Calculated properties

Q: What does transition-state theory on HSE06-D3(BJ)//r2SCAN+rVV10 give for the reaction AsH2C(CH3)3(g) + CH3* → AsHC(CH3)3* + CH4(g) (exchange with a surface group; the molecule's H atom bonds to the surface group's C atom, and the rest of the molecule stays on the surface) at a surface Ga atom on otherwise clean 2×2 reconstruction of the GaAs(111)A face (a neighbouring As bears H, 1.66 nm² cell) (remark: not checked against measurements)?
A: The log10 k_ads→TS (k in s⁻¹) at 400 °C is 4.3, the log10 k_ads→TS (k in s⁻¹) at 550 °C is 5.8 and the log10 k_ads→TS (k in s⁻¹) at 700 °C is 6.9.

Q: What does binary-encounter-Bethe (BEB) theory on G0W0 levels//ωB97X-D3(BJ) give for gaseous MoO2(NEtMe) (name: (ethylmethylamido)dioxomolybdenum) (remark: not checked against measurements)?
A: The total electron ionization (EI) cross-section maximum is 18.9 Å² and the electron energy at the peak of the ionisation cross section is 80 eV.